alpha-quartz SiO2 (P3221), As on Si's site next to S on O's site, in its lowest form at each charge
functional: r²SCAN
remark: not checked against measurements
charge-state transition level (0/-) referenced to the VBM: 3.39 eV
pressure coefficient of the energy separation from the VBM up to the (0/-1) level: 33 meV/GPa
shift per unit pressure of the (0/-1) trap depth measured from the conduction band edge, EC − ET: 60 meV/GPa

ZrSiO4 (I41/amd), Al on Si's site next to a vacancy of O, in its lowest form at each charge
functional: r²SCAN
remark: not checked against measurements
charge-state transition level (+/0) referenced to the VBM: 2.99 eV
pressure coefficient of the energy separation from the VBM up to the (+1/0) level: -10 meV/GPa
shift per unit pressure of the (+1/0) trap depth measured from the conduction band edge, EC − ET: 38 meV/GPa

4H-SiC (P63mc), P on C's site next to Sc on Si's site, on the quasi-cubic site of C and the quasi-cubic site of Si, net spin 1 μB at charge +1 and 0 μB at charge 0
functional: HISS
remark: this method missed its lab check
charge-state transition level (+/0) referenced to the VBM: 0.53 eV
charge-state transition level (+/0) under the CBM: 3.15 eV

BN (F-43m), Mg on B's site next to interstitial H, in its lowest form at each charge
functional: HSE
remark: not checked against measurements
charge-state transition level (0/2-) referenced to the VBM: 4.82 eV
pressure coefficient of the energy separation from the VBM up to the (0/-2) level: 8 meV/GPa
shift per unit pressure of the (0/-2) trap depth measured from the conduction band edge, EC − ET: -5 meV/GPa

HfZrO4 (Pc), Sc on Hf's site next to interstitial H, an ordered alloy, in its lowest form at each charge
functional: DD-r²SCAN
remark: not checked against measurements
charge-state transition level (+/0) referenced to the VBM: 0.94 eV
pressure coefficient of the energy separation from the VBM up to the (+1/0) level: -4 meV/GPa
shift per unit pressure of the (+1/0) trap depth measured from the conduction band edge, EC − ET: 17 meV/GPa

an adatom of Pt on free-standing monolayer 1T-PtS2
functional: HSE
remark: such values missed their lab check
charge-state transition level (+/0) referenced to the VBM: 0.51 eV
charge-state transition level (+/0) under the CBM: 2.18 eV
(+1/0) charge transition level relative to the vacuum level: -6.51 eV
charge-state transition level (0/-) referenced to the VBM: 2.50 eV
charge-state transition level (0/-) under the CBM: 0.19 eV
(0/-1) charge transition level relative to the vacuum level: -4.52 eV

disilicon dinitride oxide (Cmc21, #36), P_Si-B_Si complex, charge-state-specific ground-state geometry
functional: HSE
remark: its two charges lie on unlike sites or axes; not checked against measurements
charge-state transition level (+/0) referenced to the VBM: 0.23 eV
pressure coefficient of the energy separation from the VBM up to the (+1/0) level: 59 meV/GPa
shift per unit pressure of the (+1/0) trap depth measured from the conduction band edge, EC − ET: -1 meV/GPa

germanium, V_Ge-B_Ge complex, spin-polarized, total moment 1 μB at charge state 0 and 0 μB at charge state -1
functional: HISS
remark: the spin is unsure; the pair isn't bound at some charges; this method missed its lab check
charge-state transition level (0/-) referenced to the VBM: 0.38 eV
charge-state transition level (0/-) under the CBM: 0.68 eV

gallium nitride, Sc_Ga-Li_Ga complex, spin-polarized, total moment 3 μB at charge state +1 and 2 μB at charge state 0
functional: HSE
remark: the same atoms are lower as another defect; the spin is unsure
charge-state transition level (+/0) referenced to the VBM: 0.05 eV
charge-state transition level (+/0) under the CBM: 3.16 eV

alpha-aluminum oxide, point defect Pt_i, spin-polarized, total moment 1 μB at charge state +1 and 0 μB at charge state 0
functional: HSE
charge-state transition level (+/0) referenced to the VBM: 3.98 eV
charge-state transition level (+/0) under the CBM: 4.13 eV

F_S in free-standing monolayer 2H-MoS2 under 2% biaxial compressive strain
functional: rev-vdW-DF2
remark: such values missed their lab check
charge-state transition level (+/0) referenced to the VBM: 0.97 eV
charge-state transition level (+/0) under the CBM: 0.84 eV
(+1/0) charge transition level relative to the vacuum level: -5.10 eV
charge-state transition level (0/-) referenced to the VBM: 1.75 eV
charge-state transition level (0/-) under the CBM: 0.06 eV
(0/-1) charge transition level relative to the vacuum level: -4.32 eV

interstitially incorporated Ti in amorphous Si2N2O, averaged over the lowest-energy site in each cell
functional: DD-PBE0 on r²SCAN geometries
remark: not checked against measurements; a learned potential made the glass; the guest binds to a flaw of the glass in some cells
charge-state transition level (+/0) referenced to the VBM: 3.57 eV